DFT results

formula & space group & system & theory & result \\
\hline
CoNiO2 & R-3m & -2.4% biaxial strain in the (11-20) plane & DFT-PBEsol & net magnetic moment μ 0.25 μ_B/atom \\
monoclinic ScGa$_{2}$AlO$_{6}$ (scandium gallium aluminum oxide) & Cm & - & DFT-PBE & m$_{e}$* 0.34 m₀ \\